With r²SCAN+D3(BJ)-ATM+SOC, we obtain for Hf at the Ti position in Heusler TiPd2Al (space group Fm-3m, no. 225) (substituted fraction x = 1/8) a near-Fermi-level density of states (DOS, window half-width ≈ 0.4 eV) of 0.668 states/eV per atom.
With TM, we obtain for a neutral Si-site vacancy (next to 3 Ge and 1 Sn) in triclinic ordered Sn0.4Si0.2Ge0.4 (space group P1, no. 1) (30-atom host supercell) a near-Fermi-level density of states (DOS, window half-width ≈ 0.4 eV) of 0.197 states/eV per atom.